Simulation summary

[B3LYP-D4/C-PCM] water-solvated GaCl₂(H₂O)-NH₂, before any attack on the bond shown by the dash, its lowest tautomer has a proton moved: Ga(central)–N(leaving) bond length = 1.997 Å
[B3LYP-D4/C-PCM] first transition state in the aqueous cleavage of the Ga-N bond of [Ga(OH)3-NH2]⁻ (a cluster model of GaN in an alkali) by F⁻, 3 further explicit waters, etchant at 1 mol/L, a path on which the metal first binds the new group; at this point: Ga-F forms (remark: continuum solvation is poor at so high a charge): Ga(central)–N(leaving) bond length = 1.991 Å, unsigned wavenumber of the imaginary mode = 89 cm-1, internuclear distance of the nascent Ga–F bond = 2.615 Å, entering group–reaction centre–leaving group angle = 81 degrees